Q: What does DFT-PBEsol give for neutral V$_{\mathrm{W}}$ (site 1 of 3) in orthorhombic ordered TaW$_{2.5}$Mo$_{0.5}$ (Pbam) (32 atoms per supercell, pure elements as reference)?
A: The defect formation enthalpy ΔH$_{f}$ is 3.96 eV.